CoAgAl2, (110)-oriented slab, ≈8-Å-thick layer with the outermost Al substituted by Ru, indices in the ordered crystal's lattice basis by GGA-PBEsol -> avg. NN distance r_NN 2.513 angstrom, vertical distance between the top and bottom atoms 6.798 angstrom, d_NN between a substituted site and the rest of the film 2.439 angstrom
Cu3Au-type Au3Li(111) surface, 6.9 Å thin film by GGA-PBEsol -> avg. NN distance r_NN 2.792 angstrom, geometric slab thickness excluding atomic radii 4.977 angstrom, closest atom–atom distance 2.768 angstrom
CoPtAl2(001) surface (P21, No. 4), 14.2 Å thin film by GGA-PBEsol -> avg. NN distance r_NN 2.420 angstrom, geometric slab thickness excluding atomic radii 13.06 angstrom, closest atom–atom distance 2.384 angstrom
AgCdSb(110) surface (F-43m, No. 216), 6.9 Å thin film by GGA-PBEsol -> avg. NN distance r_NN 2.767 angstrom, geometric slab thickness excluding atomic radii 5.021 angstrom, closest atom–atom distance 2.703 angstrom
ThCr2Si2-type BaPd2As2 (I4/mmm), (100) surface, 8.9 Å film by GGA-PBEsol -> avg. NN distance r_NN 2.631 angstrom, geometric slab thickness excluding atomic radii 6.999 angstrom, closest atom–atom distance 2.485 angstrom
CaPd2As2, (100)-oriented slab, ≈9-Å-thick layer with the outermost As substituted by P, indices in the ordered crystal's lattice basis by GGA-PBEsol -> avg. NN distance r_NN 2.485 angstrom, vertical distance between the top and bottom atoms 6.395 angstrom, d_NN between a substituted site and the rest of the film 2.367 angstrom
WSeTe (R3m, No. 160), freestanding sheet, 2 ML by PBE+D3(BJ) -> avg. NN distance r_NN 2.605 angstrom, vertical distance between the top and bottom atoms 10.20 angstrom, mean interlayer spacing ⟨d⟩ 6.684 angstrom
RbKGeF6(11-20) surface (P3m1, No. 156), 11.7 Å thin film by GGA-PBE -> avg. NN distance r_NN 2.035 angstrom, geometric slab thickness excluding atomic radii 11.15 angstrom, closest atom–atom distance 1.790 angstrom
TiCrSb2, (10-10) film, about 14 Å thick, with As for the outermost Sb by GGA-PBEsol -> avg. NN distance r_NN 2.644 angstrom, vertical distance between the top and bottom atoms 12.10 angstrom, d_NN between a substituted site and the rest of the film 2.533 angstrom
TiTaSi4(110) surface (F222, No. 22), 8.3 Å thin film by GGA-PBEsol -> avg. NN distance r_NN 2.506 angstrom, geometric slab thickness excluding atomic radii 7.230 angstrom, closest atom–atom distance 2.471 angstrom
B20 CoGe(001) surface (P213, No. 198), 4.6 Å thin film by GGA-PBE -> avg. NN distance r_NN 2.352 angstrom, geometric slab thickness excluding atomic radii 3.060 angstrom, closest atom–atom distance 2.322 angstrom
β-InSe (P63/mmc), sheet, 3 layers by r2SCAN+D3(BJ) -> avg. NN distance r_NN 2.643 angstrom, vertical distance between the top and bottom atoms 22.30 angstrom, mean interlayer spacing ⟨d⟩ 8.489 angstrom
SnBi, (001)-oriented slab, ≈10 Å thick, Sn → Ga substitution at the outermost Sn sites by GGA-PBEsol -> avg. NN distance r_NN 2.948 angstrom, vertical distance between the top and bottom atoms 7.123 angstrom, d_NN between a substituted site and the rest of the film 2.847 angstrom
VNiP(110) surface (F-43m, No. 216), 7.6 Å thin film by GGA-PBEsol -> avg. NN distance r_NN 2.273 angstrom, geometric slab thickness excluding atomic radii 5.730 angstrom, closest atom–atom distance 2.205 angstrom
rutile SnO2(100) surface, 12.0 Å thin film by GGA-PBE -> avg. NN distance r_NN 2.058 angstrom, geometric slab thickness excluding atomic radii 11.80 angstrom, closest atom–atom distance 2.021 angstrom
KY2AgO4(010) surface (C2/m, No. 12), 3.4 Å thin film by GGA-PBEsol -> avg. NN distance r_NN 2.139 angstrom, geometric slab thickness excluding atomic radii 3.289 angstrom, closest atom–atom distance 2.065 angstrom
chalcopyrite MgSiAs2(110) surface, 4.2 Å thin film by GGA-PBEsol -> avg. NN distance r_NN 2.345 angstrom, geometric slab thickness excluding atomic radii 3.188 angstrom, closest atom–atom distance 2.248 angstrom
ordered Hg0.5Zn0.5Te(11-20) surface (R3m, No. 160), 4.4 Å thin film by r²SCAN -> avg. NN distance r_NN 2.626 angstrom, geometric slab thickness excluding atomic radii 2.939 angstrom, closest atom–atom distance 2.569 angstrom
ordered Mg0.5CdZn0.5SO(110) surface (Amm2, No. 38), 5.2 Å thin film by GGA-PBE -> avg. NN distance r_NN 2.088 angstrom, geometric slab thickness excluding atomic radii 4.258 angstrom, closest atom–atom distance 1.883 angstrom
ordered SnSe0.25S1.75 (P3m1, No. 156), freestanding sheet, 1 monolayer by PBE+D3(BJ) -> avg. NN distance r_NN 2.596 angstrom, vertical distance between the top and bottom atoms 3.132 angstrom, lattice parameter a 7.365 angstrom
TiTaGe2Si2(100) surface (C2, No. 5), 8.5 Å thin film by GGA-PBEsol -> avg. NN distance r_NN 2.561 angstrom, geometric slab thickness excluding atomic radii 6.788 angstrom, closest atom–atom distance 2.539 angstrom
Sb2STe2 (C2/m, No. 12), freestanding sheet, 2 ML by PBE+D3(BJ) -> avg. NN distance r_NN 2.733 angstrom, vertical distance between the top and bottom atoms 16.28 angstrom, mean interlayer spacing ⟨d⟩ 9.380 angstrom
Ba2AlAs(010) surface (Amm2, No. 38), 10.2 Å thin film by GGA-PBE -> avg. NN distance r_NN 3.008 angstrom, geometric slab thickness excluding atomic radii 7.935 angstrom, closest atom–atom distance 2.607 angstrom
VO2(R), (100) surface, 9.1 Å thin film by GGA-PBEsol -> avg. NN distance r_NN 1.831 angstrom, geometric slab thickness excluding atomic radii 8.783 angstrom, closest atom–atom distance 1.746 angstrom